DFT results

r2SCAN gives a P substitutional on Ge (P(Ge)) in chalcopyrite magnesium germanium diarsenide (1 out of 8) a substitutional energy of 1.4 eV. LDA predicts that a F substitutional on B (F(B)) in AlB2-type molybdenum diboride (1 out of 16) (remark: doubtful: it includes the strain energy of another functional's geometry) has a substitutional energy of 1.5 eV. mBEEF gives a Sn substitutional on Al (Sn(Al)) (12-fold site) in G-phase Ti₆Ni₇Al₁₆ (1 out of 16) (remark: doubtful: it includes the strain energy of another functional's geometry) a substitutional energy of 1.1 eV. r2SCAN+D3(BJ)-ATM gives a S substitutional on Br (S(Br)) (site 2 of 2) in rhombohedral RbK₂SbBr₆ (R3, No. 146) (1 out of 18) (remark: doubtful: it includes the strain energy of another functional's geometry) a substitutional energy of 2.3 eV.